Q: What does r2SCAN+rVV10 give for the reaction Si-O + HF → Si-F + H-O of one molecule with one Si-O bond in amorphous La2Si2O7 (at one 1.61 Å bond picked for a low transition state, with the attacked Si bonded to 4 O, and the leaving O to 1 Si and 2 La at angles of 121° and 125° to the bond) (remark: a learned potential made the glass; other bonds change too; the attacked bond doesn't fully break)?
A: The zero-point correction to the reaction energy (from the free gas and the empty glass) is 0.11 eV.

Q: What does r2SCAN+rVV10 give for the reaction O-H* + Si2Cl6 → O-Si(SiCl3)Cl2* + HCl (first ligand exchange; SiCl3 = trichlorosilyl) on monoclinic HfO2(-111) hydroxylated to 2.3 terminal OH/nm² and 2.3 bridging OH/nm², with 2.3 H2O/nm² (lateral cell size 1.31 nm²) (remark: other bonds change too)?
A: The zero-point correction to the reaction energy (from the separated reactants to the separated products) is -0.12 eV.

Q: What does r2SCAN+rVV10 give for the reaction Zr-O + HCl → Zr-Cl + H-O of one molecule with one Zr-O bond in Zr2Al2O7 glass (at a representative 2.32 Å Zr–O bond, with the attacked Zr coordinated by 8 O, and the leaving O by 2 Al and 2 Zr at 95°, 97° and 107° to that bond) (remark: a learned potential made the glass; other bonds change too; the molecule falls apart with no barrier; the attacked bond doesn't fully break)?
A: The zero-point correction to the reaction energy (from the free gas and the empty glass) is 0.18 eV.

Task: estimate the r2SCAN+rVV10 result for the reaction In-O + H2S → In-SH + H-O of one molecule with one In-O bond in InGaZnO4 glass (site: one bond selected for low TS energy, length: 2.09 Å, attacked In neighbours: 5 O, leaving O neighbours: 1 Zn + 2 In, angles to the bond at O: 93°, 132°) (remark: a learned potential made the glass; other bonds change too; the molecule falls apart with next to no barrier; includes a lasting rearrangement of the glass).
Answer: zero-point correction to the reaction energy (from the free gas and the empty glass) 0.17 eV

Q: What does r2SCAN+rVV10 give for the etch step (*N)(*O)2Si(NH2) + HF(g) → (*N)(*O)2SiF + NH3(g) (HF replacing NH2, with a neighbouring group of the surface as the proton's relay) on a-Si2N2O slab carrying 1.7 NH2, 3.4 OH and 3.4 NH per nm² of surface (at the Si atom initially bonded to two O (1.63, 1.64 Å) and two N (1.71, 1.72 Å), 1.71 Å bond cleaved, 1.18 nm² surface cell) (remark: its edge-sharing tetrahedra may be unusually reactive; one patch of a glass that a learned potential made; one site of one small amorphous model; the surface is metastable, as it has a lower form)?
A: The zero-point correction to the reaction energy (from the separated reactants to the separated products) is 0.03 eV.

Q: What does r2SCAN+rVV10 give for the ligand transfer F* + AlCl(CH3)2 → CH3* + AlFCl(CH3), which hands CH3 to a top Hf atom (originally bonded to 6 F; already with 2 CH3 in place of as many F) on (100)-oriented HfF4 surface (A = 1.52 nm² per surface cell) (remark: other bonds change too; the product has a lower form)?
A: The zero-point correction to the reaction energy (from the separated reactants to the separated products) is 0.00 eV.

Task: estimate the r2SCAN+rVV10 result for the etch step (*Si)GeH(OH)2 + H(g) → *Si• + GeH2(OH)2(g) (H• breaking the last Ge-Si back bond, from the Ge side) on H-terminated Si(111) (one H per surface Si atom) (1.15 nm² slab model).
Answer: zero-point correction to the reaction energy (from the separated reactants to the separated products) 0.18 eV

Task: estimate the r2SCAN+rVV10 result for the etch step (*N)2(*NH)SiF + COF2(g) → (*N)2SiF2 + *NH(COF) (COF2 breaking the Si-N back bond (to *NH)) on a-Si3N4 (4.3 F nm⁻², 4.3 NH nm⁻²) (central Si with r(Si–F) = 1.59 Å and r(Si–N) = 1.69, 1.80, 1.84 Å before reaction, scissile bond 1.69 Å, A_cell = 1.16 nm²) (remark: its edge-sharing tetrahedra may be unusually reactive; one patch of a glass that a learned potential made; one site of one small amorphous model; other bonds change too; the path runs on past a lower adduct; the surface is metastable, as it has a lower form).
Answer: zero-point correction to the reaction energy (from the separated reactants to the product) 0.08 eV

Task: estimate the r2SCAN+rVV10 result for the etch step (*C)2(*CH)CH + Cl(g) → (*C)2(*CH)C• + HCl(g) (Cl• taking H) on 2×1 dimer-reconstructed diamond(100) surface, one H per dimer atom (A = 1.01 nm² per surface cell) (remark: without the halogen atom's spin-orbit coupling).
Answer: zero-point correction to the reaction energy (from the separated reactants to the separated products) -0.16 eV